1. amorphous SiO2 between Ru(0001) electrodes with 1.1 more O per nm², O atom (bonded to 1 Si at 1.66 Å, 1 Al at 1.88 Å and 1 Ru at 2.20 Å; bonded to the added Al; 1.6 Å into the amorphous SiO2 from the electrode's outer plane) at Al on Ru's site (in the electrode's outer plane) in a stack: PBEsol ΔSCF on r2SCAN geometries (remark: atoms' shifts narrowly missed their lab check; one small model of the interface; the shift's zero is unsure by a few tenths of an eV) O 1s core-level shift relative to the mean binding energy 3 to 5.5 Å from the metal in defect-free amorphous SiO2 -1.28 eV, O 1s binding energy shift due to initial-state effects, taking as reference the mean line 3 to 5.5 Å from the metal in the defect-free amorphous SiO2 layer 0.29 eV, screening part of the O 1s XPS chemical shift, measured from the mean line position 3–5.5 Å away from the metal in amorphous SiO2 with the defect absent -1.57 eV
2. amorphous SiO2 with an orthorhombic Hf0.5Zr0.5O2(100) overlayer, O atom (bonded to 2 Hf at 2.14 to 2.30 Å and 2 Zr at 2.21 to 2.33 Å; 4.6 Å from the defect's centre; 2.3 Å into the orthorhombic Hf0.5Zr0.5O2 from the interface) at an O vacancy (charge 0; 1.9 Å into the amorphous SiO2 from the interface) in a stack: r2SCAN ΔSCF on HSE06 geometries (remark: atoms' shifts narrowly missed their lab check; one small model of the interface; the alloy is an ordered stand-in) ΔEB(O 1s) relative to the mean defect-free o-Hf0.5Zr0.5O2 line 0.08 eV
3. HfO2 on (001) silicon, O atom (bonded to 3 Hf at 1.96 to 2.20 Å; 4.5 Å from the defect's centre; 2.2 Å into the amorphous HfO2 from the interface) at an O vacancy (charge 0; 2.7 Å into the amorphous HfO2 from the interface) in a stack: r2SCAN ΔSCF on HSE06 geometries (remark: atoms' shifts narrowly missed their lab check; one small model of the interface) EB − ⟨EB⟩ for O 1s (average taken inside the amorphous HfO2 without the defect) -0.24 eV
4. amorphous In-Zn mixed oxide with a molar In-to-Zn ratio of 1:5, O atom (neighbours Zn at 1.96 Å (which has 5 O), Zn at 1.99 Å (4 O), Zn at 2.01 Å (4 O), In at 2.08 Å (4 O); 2.57 Å from the defect) at an O vacancy holding one H (charge -1; as H on metal; the missing O was bonded to 2 In and 1 Zn; nearest metals In at 1.7 Å, Zn at 1.8 Å, In at 2.6 Å, Zn at 2.8 Å and In at 3.0 Å): LAK ΔSCF on r2SCAN geometries (remark: not checked against measurements; a learned potential made the glass; it may ionize in a larger cell; metals trap two of the electrons, and in HSE06 such forms are almost never as stable as charge +1; without the cell's charged background, about 0.2 eV higher per unit of positive charge) O 1s core-level binding energy shift relative to the O average in the defect-free film -0.38 eV
5. α-Al2O3 (space group R-3c), Ca on Al's site next to Ga on Al's site, charge -1, atom: O with 2 Al at 1.80 to 1.90 Å, 1 Ga at 1.88 Å and 1 Ca at 2.28 Å, 1.9 Å from the defect: HSE06 ΔSCF on r2SCAN geometries (remark: such values missed their lab check) O 1s binding energy shift with respect to the pristine bulk -0.89 eV
6. fully NH-covered TiN(111), with NH on the N sites that continue the bulk lattice, O atom (in CO2; bonded to C; accepting 2 H bonds from N) of reacted CO2 (turned into CHNO2 (with NH from the slab, on Ti)), 1.08 nm⁻² coverage: RPBE ΔSCF on r2SCAN+rVV10 geometries (remark: not checked against measurements; an idealized termination; other products may be lower) O 1s binding energy shift relative to O bonded to C in gas-phase CO2 (work function of the adsorbate-free surface added) -8.06 eV
7. Si(110), with one H on each top Si atom, O atom (in CH3O2; bonded to C, and to Si of the surface) of reacted HCOOH (turned into CH3O2 (with H from the slab, on Si)), coverage 0.80 per nm²: r2SCAN ΔSCF on r2SCAN+rVV10 geometries (remark: not checked against measurements; other products may be lower) O 1s core-electron binding energy shift (ΔCEBE) relative to O bound to C in an isolated HCOOH molecule -2.46 eV, initial-state contribution to the O 1s core-level shift relative to O bonded to C in gas-phase HCOOH 0.28 eV, final-state component ΔE_final of the O 1s shift from O bonded to C in HCOOH gas -2.74 eV
8. amorphous Ga-Zn mixed oxide with a molar Ga-to-Zn ratio of 5:1, O atom (of a hydroxyl; neighbours Ga at 1.96 Å (which has 5 O), Ga at 1.97 Å (5 O); H at 0.974 Å; 0.97 Å from the defect) at interstitial H (charge -1; as a hydroxyl; nearest metals Ga at 2.4 Å, Ga at 2.5 Å, Ga at 2.5 Å, Ga at 2.7 Å and Ga at 2.9 Å): r2SCAN ΔSCF (remark: a learned potential made the glass; metals trap two of the electrons; includes a lasting rearrangement of the glass; without the cell's charged background, about 0.2 eV higher per unit of positive charge) O 1s core-level binding energy shift relative to the O average in the defect-free film 0.93 eV
9. amorphous In-Ga-Zn oxide (In:Ga:Zn = 1:4:1), O atom (neighbours Ga at 1.88 Å (which has 4 O), Ga at 1.93 Å (4 O), In at 2.31 Å (6 O); 2.22 Å from the defect) at an O vacancy (charge +2; the missing O was bonded to 1 Ga and 2 Zn; nearest metals Ga at 2.2 Å, Zn at 2.4 Å, Zn at 2.6 Å, Ga at 3.2 Å and Ga at 3.5 Å): r2SCAN ΔSCF (remark: not checked against measurements; a learned potential made the glass; includes a lasting rearrangement of the glass; without the cell's charged background, about 0.2 eV higher per unit of positive charge) O 1s core-level binding energy shift relative to the O average in the defect-free film 0.02 eV
10. metal–insulator–metal stack of o-Hf0.5Zr0.5O2 and two W(001) contacts, enriched in oxygen by 6.0 atoms per nm², O atom (bonded to 1 Al at 1.84 Å, 2 Zr at 2.12 to 2.29 Å and 1 W at 2.31 Å; bonded to the added Al; 1.4 Å outside the electrode's outer plane that the polarization points towards) at Al on W's site (0.6 Å outside the electrode's outer plane that the polarization points towards) in a stack: r2SCAN ΔSCF (remark: atoms' shifts narrowly missed their lab check; one small model of the interface; the stack has a lower, rebuilt form; the shift's zero is unsure by a few tenths of an eV) ΔEB(O 1s) relative to the mean defect-free o-Hf0.5Zr0.5O2 line at 3–5.5 Å from the metal -0.05 eV
11. HfO2/SiO2 on a (110)-oriented silicon substrate, O atom (bonded to 2 Si at 1.68 to 1.75 Å and 1 Hf at 2.20 Å; 4.4 Å from the defect's centre; 1.9 Å into the amorphous SiO2 from the SiO2/HfO2 interface nearest the channel's upper face) at an O vacancy (charge +2; 0.6 Å into the amorphous SiO2 from the SiO2/HfO2 interface nearest the channel's upper face) in a stack: PBEsol ΔSCF on HSE06 geometries (remark: atoms' shifts narrowly missed their lab check; one small model of the interface; includes a wider rearrangement of the stack; a final state kept from drawing electrons into an empty level) O 1s BE shift vs. the mean BE inside defect-free a-SiO2 on the channel's top surface 1.60 eV, initial-state part of the O 1s CLS referenced to the defect-free amorphous SiO2 mean line on the channel's upper face 1.98 eV, relaxation (final-state) component of the O 1s BE shift with respect to the mean line in the undefected amorphous SiO2 on the channel's upper face -0.38 eV
12. clean Ge(100)-p(2×2) surface with asymmetric dimers, O atom (bonded to C and Si, and to Ge of the surface) of intact adsorbed SiMe3(OMe), 0.78 nm⁻² coverage: r2SCAN ΔSCF on r2SCAN+rVV10 geometries (remark: not checked against measurements) core-level O 1s binding-energy shift (relative to O bonded to C and Si in gaseous SiMe3(OMe)) 0.34 eV, initial-state part of the O 1s shift (relative to O bonded to C and Si in gaseous SiMe3(OMe)) 2.73 eV, final-state (screening) part of the O 1s shift (relative to O bonded to C and Si in gaseous SiMe3(OMe)) -2.39 eV